DFT results

DFT (PBEsol) run on zinc-blende GaN in F-43m, Ge substituting for Ga, 1 in 16 finished: substitution energy E_sub = 2.03 eV